Simulation summary

Na interstitial in a-Y2O3, charge +1, mean over cells; r²SCAN+rVV10 on r²SCAN geometries (remark: not checked against measurements; a learned potential made the glass; a lower path may be missing); Em (10 Å, from lowest-energy site): 3.20 eV